| formula | symmetry | system | functional | average distance from Si to its 12 nearest neighbors [Å] |
|---|---|---|---|---|
| Cu6SiGe | Pmm2 | 1 + 1 superlattice | r2SCAN | 2.556 |